At the DFT-HSE06 level, Ca3Sc3Si2TaO14 (P321) shows a calculated bandgap energy of 6.19 eV.